Computed values

In₂O₃ with an amorphous structure, In atom (bonded to 6 O; to 5 O without the defect; 2.65 Å from the defect) at interstitial H (charge -1; as a hydroxyl; nearest metals In at 2.6 Å, In at 2.6 Å, In at 2.8 Å, In at 2.9 Å and In at 3.0 Å) by r2SCAN (remark: such values missed their lab check, which had only other elements; a learned potential made the glass; it may ionize in a larger cell; metals trap two of the electrons, and in HSE06 such forms are almost never as stable as charge +1; includes a lasting rearrangement of the glass) => nuclear quadrupole interaction constant C_Q(¹¹⁵In) -293 MHz, EFG asymmetry parameter η 0.54
interstitial hydrogen in amorphous indium gallium zinc oxide (In:Ga:Zn = 5:1:6), S1 (162-atom structural model) by r2SCAN + transition-state theory (remark: a learned potential made the glass; not checked against measurements) => H/D diffusivity ratio, D_H/D_D, at 100 °C 2.7, H/D diffusivity ratio, D_H/D_D, at 200 °C 2.1, H/D diffusivity ratio, D_H/D_D, at 300 °C 1.8, H/D diffusivity ratio, D_H/D_D, at 400 °C 1.7
aqueous complexation reaction [Zn(H₂O)₆]2+ + NH₃ = [Zn(NH₃)(H₂O)₅]2+ + H₂O by PBE0-D3(BJ)/SMD//B3LYP-D4 with no outer waters (remark: the same calculation in ωB97M-V/SMD missed its lab check; the method's mean absolute error on like measurements is 8.8 log units) => log10 of the complex formation constant at 25 °C 5.9
one Ar atom on free-standing monolayer h-BN with a divacancy by transition-state theory on r2SCAN+rVV10 (remark: not checked against measurements; bonds of the sheet break open; rough, by a factor of ten or more; no tunnelling) => common logarithm of the passage rate in s⁻¹ through one opening from gas at 1 bar and 25 °C -40.0, base-10 logarithm of the per-pore translocation prefactor in s⁻¹ from the gas phase at 1 bar and 25 °C 5.3, common logarithm of the passage rate in s⁻¹ through one opening from gas at 1 bar and 400 °C -14.5, base-10 logarithm of the per-pore translocation prefactor in s⁻¹ from the gas phase at 1 bar and 400 °C 5.6
gas-phase reaction Pt(iPrCp)2 → Pt(iPrCp) + iPrCp by CCSD(T)//PBE0-D3(BJ) (remark: not checked against measurements) => bond dissociation enthalpy at 298 K 350.4 kJ/mol
O₂_i molecule in a-In-Ga-Zn-O at an In:Ga:Zn atomic ratio of 1:4:1, site by a void, relaxed structure for q = 0: triplet O₂, zero metal coordination on each O by HSE06 (relaxed in HSE06) (remark: a learned potential made the glass; not checked against measurements, and a related check on crystals missed; one site in one model) => U_eff -0.51 eV
InGaZnO₄ in #10, In vacancy neighboring an O vacancy, Ga and Zn ordered in rows, charge 0, spin 1/2, on the In site with 6 O at a mean 2.19 Å and the O site with 3 In and 1 Zn at a mean 2.12 Å, about Cs symmetry, nucleus: Ga with 5 O at 1.87 to 2.16 Å, 3.71 Å from the atom with the most spin, mean of 2 alike by r2SCAN on HSE06 geometries (remark: the isotropic part lacks core polarization; in a test radical the isotropic part was over 25% off the all-electron value) => ⁶⁹Ga isotropic hyperfine coupling -6.74 MHz, b(⁶⁹Ga) (axial hf term, A∥ = a + 2b) 0.32 MHz
CHCC(ads) → CH(ads) + C2(ads) on TaSi₂(101̄2) with Si termination by harmonic transition-state theory on optB88-vdW//rev-vdW-DF2 (remark: the same calculation in rev-vdW-DF2 missed its lab check on barriers) => common logarithm of the rate constant of the back reaction in s⁻¹ per site, at 300 °C and unit coverages 3.7
a free-standing (011) film of 8 cation layers cut from polar orthorhombic (Pca21) Hf0.5Zr0.5O2, polar axis c, Hf and Zr in alternate planes, with 4 H2O taken up on each face per 37 Å² cell by r2SCAN+rVV10 (remark: not checked against measurements) => mean bond distance to the cations for 3-coordinate OH on the positively polarised face 2.26 angstrom, average net Bader charge of 3-fold cation-coordinated OH at the positive polar surface -0.69 e, mean Bader charge of H2O bound to no cations (at the polarization's positive face) -0.01 e, avg. H₂O–cation bond length (H₂O bound to 1 cation, positive polar face) 2.29 angstrom, mean Bader charge on H₂O bonded to 1 cation at the positive polar face 0.00 e
monoclinic Ga₂O₃, Ge atom occupying a Ga lattice site neighboring a Ga vacancy, charge 0, spin 1, on the Ga site with 4 O at a mean 1.84 Å and the Ga site with 4 O at a mean 1.84 Å, about C2h symmetry, nucleus: Ga with 4 O at 1.83 to 1.88 Å, 3.25 Å from the atom with the most spin, mean of 4 alike by DD-PBE0 on HSE06 geometries (remark: the isotropic part lacks core polarization) => ⁶⁹Ga isotropic hyperfine coupling -1.53 MHz, b(⁶⁹Ga) (axial hf term, A∥ = a + 2b) 0.20 MHz
formation of [Sn(HO₂)₂(OH)₄]²⁻ from [Sn(HO₂)(OH)₅]²⁻ and H₂O₂ in aqueous solution with release of H₂O, ligand, in any protonation state: peroxide by ωB97M-V/SMD//B3LYP-D4 with no outer waters (remark: not checked against measurements, and ωB97M-V/SMD's mean absolute error on binding constants is 8.1 log units) => common logarithm of the reaction equilibrium constant at 25 °C 1.8, standard Gibbs energy of reaction (Δ_rG°) at 25 °C -10.2 kJ/mol
AlN (wurtzite), Sc content 16.7% of cation sites, (0001) film, biaxial strain ε = +1%, one quasi-random cation arrangement in an Al₄₀Sc₈N₄₈ cell by r2SCAN+rVV10 => average Z*_Born(Al) for directions perpendicular to c 2.58 e, mean Z*_zz of Al (z ∥ c) 2.74 e, average Z*_Born(Sc) for directions perpendicular to c 2.95 e, mean Z*_zz of Sc (z ∥ c) 3.26 e, average Z*_Born(N) for directions perpendicular to c -2.64 e, mean Z*_zz of N (z ∥ c) -2.82 e
F on O's site in amorphous In-Ga-Zn oxide (In:Ga:Zn = 2:3:1), charge +1, as a fluoride ion, with F bonded to In at 2.21 Å, In at 2.27 Å, In at 2.27 Å by r2SCAN (remark: a learned potential made the glass) => highest harmonic wavenumber of the defect with the host atoms frozen 335 1/cm, Bader effective charge of that F -0.79 e
atomic I adsorbed on Si-terminated C49-TiSi2(021) (axes a < c < b) by r2SCAN+rVV10//rev-vdW-DF2 (remark: the same calculation in rev-vdW-DF2 missed its lab check on binding energies) => Gibbs free energy change on adsorption (harmonic) at 200 °C and 10 Pa -1.89 eV, Gibbs free energy change on adsorption (harmonic) at 300 °C and 10 Pa -1.68 eV, Gibbs free energy change on adsorption (harmonic) at 400 °C and 10 Pa -1.47 eV
CaF2 in Fm-3m, interstitial Ru, in the growth that favours it most, with chemical potentials relative to the elements of 0 eV for Ru by r2SCAN with HSE06 band edges (remark: a lower state may be missing; an unsure finite-size correction; not checked against measurements) => ΔE_f(q = +4) with the Fermi energy at the VBM -7.75 eV, ΔE_f(q = +3) with the Fermi energy at the VBM -6.57 eV, ΔE_f(q = +2) with the Fermi energy at the VBM -3.52 eV, ΔE_f(q = -3) with the Fermi energy at the VBM 32.98 eV, ΔE_f(q = -4) with the Fermi energy at the VBM 42.23 eV
clean (111) facet of Cu, reaction [C4H9O3P]H* + Hf(MeCp)2Me(OMe) → [C4H9O3P]Hf(MeCp)2(OMe)* + CH4 (Hf(MeCp)2Me(OMe) = methoxo(methyl)bis(methylcyclopentadienyl)hafnium) at a full inhibitor layer of butylphosphonic acid (bound by BuPO3H2 → PC4H10O3* + ½ H2; 5.4 per nm²), 1.48 nm² supercell, gas pressure 10 Pa by transition-state theory on optB88-vdW//r2SCAN+rVV10 (remark: not checked against measurements; from a constrained structure, not a true saddle; with estimated vibrations) => log10[k(250 °C)/s⁻¹] for the adsorbed precursor state reacting -34.5